Q: What does DFT (LDA) give for the (10-10) surface of SiC (space group P63/mmc) (7.4 Å film)?
A: The specific surface energy is 3.6 J m-2.
Experiment gives SiC (hexagonal, P63mc) a mean surface energy of 3 J/m².

Task: estimate the PBE+D4 result for the (100) surface of Ga4AlAs5 (space group I-4) (4.5 Å film) (remark: doubtful: it includes the strain energy of another functional's geometry).
Answer: specific surface energy 1.3 J m-2

Q: What does DFT (LDA) give for the (001) surface plane of NbIrSi (niobium iridium silicide) (space group Pnma) (3.6 Å thin film) (remark: doubtful: it includes the strain energy of another functional's geometry)?
A: The specific surface energy is 3.0 J m-2.

Task: estimate the PET-OMAD-S (machine-learned potential) result for the (110) surface plane of zinc-blende GaP (3.9 Å thin film).
Answer: specific surface energy 0.7 J m-2
In experiments on the (110) surface of GaP (F-43m), the surface energy is 0.94 J/m² ((110) face, fracture energy, fracture experiments).

Task: estimate the Stillinger-Weber (force field) result for the (010) surface plane of Cd5S3Se2 (space group Cm) (8.5 Å thin film).
Answer: specific surface energy 0.9 J m-2

Task: estimate the MS2 result for the (001) surface of Nb (space group Im-3m) (19.6 Å film) (remark: doubtful: it includes the strain energy of another functional's geometry).
Answer: specific surface energy 2.7 J m-2
In the lab, Nb (Im-3m) shows a mean surface energy of 2.1 J/m² (high temperature, printed temperature unit doubtful).

Q: What does MACE-MPA-0 (machine-learned potential) give for the (010) surface plane of HfSnO4 (hafnium tin oxide) (space group P21/m) (6.9 Å thin film)?
A: The specific surface energy is 1.0 J m-2.

Task: estimate the DFT-PBEsol result for the (110) surface plane of CsCl-type SiRu (8.2 Å thin film).
Answer: specific surface energy 1.9 J m-2

Q: What does PBE+D3 give for the (110) surface of chalcopyrite CuInS2 (space group I-42d) (7.9 Å film) (remark: doubtful: it includes the strain energy of another functional's geometry)?
A: The specific surface energy is 0.7 J m-2.

Task: estimate the DFT-PBEsol result for the (0001) surface plane of dhcp Co (4.0 Å thin film).
Answer: specific surface energy 2.4 J m-2
Experiment gives Co (phase not stated) a mean surface energy of 2.282 J/m² (high temperature, printed temperature unit doubtful).

Task: estimate the PBE+rVV10L result for the (111) surface plane of YB6 (yttrium boride) (space group Pm-3m) (11.7 Å thin film) (remark: doubtful: it includes the strain energy of another functional's geometry).
Answer: specific surface energy 1.6 J m-2

Task: estimate the PET-OMat-S (machine-learned potential) result for the (11-20) surface of Ga3AlP2As2 (space group R3m) (9.8 Å film).
Answer: specific surface energy 0.7 J m-2

Q: What does CHGNet 0.3.0 (machine-learned potential) give for the (10-10) surface of NiAs-type CrTe (space group P63/mmc) (14.0 Å film)?
A: The specific surface energy is 0.2 J m-2.

Task: estimate the DFT (LDA) result for the (11-20) surface plane of MgBi intermetallic (space group P-6m2) (5.5 Å thin film) (remark: doubtful: it includes the strain energy of another functional's geometry).
Answer: specific surface energy 0.6 J m-2

Q: What does revPBE give for the (110) surface of B2 RuTi (space group Pm-3m) (8.7 Å film) (remark: doubtful: it includes the strain energy of another functional's geometry)?
A: The specific surface energy is 2.5 J m-2.

Q: What does DFT-PBEsol give for the (11-20) surface plane of InAlN2 (indium aluminum nitride) (space group P3m1) (6.6 Å thin film)?
A: The specific surface energy is 1.5 J m-2.

Task: estimate the DFT (r2SCAN) result for the (110) surface plane of AgCd intermetallic (space group Pm-3m) (7.0 Å thin film).
Answer: specific surface energy 0.8 J m-2

Task: estimate the DFT (LDA) result for the (010) surface of Mo2AsP (space group Pmc21) (6.4 Å film) (remark: doubtful: it includes the strain energy of another functional's geometry).
Answer: specific surface energy 2.6 J m-2

Task: estimate the DFT-PBEsol result for the (010) surface plane of orthorhombic CsPbBr3 (9.1 Å thin film).
Answer: specific surface energy 0.2 J m-2

Q: What does DFT (r2SCAN) give for the (10-10) surface of HfZrC2 (space group R-3m) (4.7 Å film)?
A: The specific surface energy is 4.2 J m-2.

Task: estimate the PET-OMAD-S (machine-learned potential) result for the (110) surface plane of ZrTi2N2O (space group I4mm) (8.7 Å thin film).
Answer: specific surface energy 1.0 J m-2

Task: estimate the WC result for the (010) surface plane of NbW intermetallic (space group Cmme) (9.1 Å thin film) (remark: doubtful: it includes the strain energy of another functional's geometry).
Answer: specific surface energy 3.0 J m-2

Q: What does DFT-PBEsol give for the (11-20) surface plane of SrMg2N2 (strontium magnesium nitride) (space group P-3m1) (3.6 Å thin film) (remark: doubtful: it includes the strain energy of another functional's geometry)?
A: The specific surface energy is 1.4 J m-2.

Q: What does DFT-PBEsol give for the (11-20) surface of ZrNbCN (space group P3m1) (9.4 Å film)?
A: The specific surface energy is 3.2 J m-2.

Q: What does DFT-PBEsol give for the (100) surface plane of TaNbO5 (tantalum niobium oxide) (space group Pmn21) (9.6 Å thin film) (remark: doubtful: it includes the strain energy of another functional's geometry)?
A: The specific surface energy is 0.9 J m-2.

Task: estimate the AM05 result for the (101) surface plane of ThCr2Si2-type BaZn2As2 (7.8 Å thin film).
Answer: specific surface energy 0.7 J m-2

Q: What does PET-OMAD-S (machine-learned potential) give for the (100) surface plane of CaBe2Ge2 (calcium beryllium germanide) (space group P4/nmm) (10.1 Å thin film)?
A: The specific surface energy is 1.0 J m-2.

Q: What does DFT-PBEsol give for the (001) surface plane of TiVSi4 (titanium vanadium silicide) (space group P2/c) (8.1 Å thin film) (remark: doubtful: it includes the strain energy of another functional's geometry)?
A: The specific surface energy is 2.6 J m-2.

Q: What does MACE-MPA-0 (machine-learned potential) give for the (11-20) surface plane of Al2CO (space group P-6m2) (8.7 Å thin film)?
A: The specific surface energy is 1.3 J m-2.

Q: What does DFT-PBE give for the (11-20) surface of HfZrCN (space group R3m) (9.7 Å film) (remark: doubtful: it includes the strain energy of another functional's geometry)?
A: The specific surface energy is 3.2 J m-2.

Q: What does DFT (r2SCAN) give for the (11-20) surface plane of NiFe intermetallic (space group R-3m) (7.6 Å thin film) (remark: doubtful: it includes the strain energy of another functional's geometry)?
A: The specific surface energy is 2.3 J m-2.

Task: estimate the DFT (LDA) result for the (110) surface plane of C49 ZrSi2 (10.7 Å thin film) (remark: doubtful: it includes the strain energy of another functional's geometry).
Answer: specific surface energy 2.1 J m-2